Calculated properties

* rhombohedral PtCoNi2Si8 in R-3m, under an applied pressure of 6 GPa: r²SCAN cell volume per atom 13.1 Å^3/atom